Computed values

| Crystal | Case | Theory | Remark | C_Q(¹⁷O) [MHz] |
|---|---|---|---|---|
| low-density a-InGaZnO4 model with ρ = 5.53 g·cm⁻³ | O atom (bonded to 1 In, 2 Ga and 1 Zn; to 1 In and 2 Ga without the defect; 3.40 Å from the defect) at an O vacancy holding one H (charge +1; as H on metal; the missing O was bonded to 1 Ga and 2 Zn; nearest metals Zn at 2.1 Å, Ga at 2.2 Å, Zn at 2.5 Å, Zn at 3.3 Å and Ga at 3.8 Å) | LAK on r²SCAN geometries | such values missed their lab check; a learned potential made the glass; includes a lasting rearrangement of the glass | -2.37 |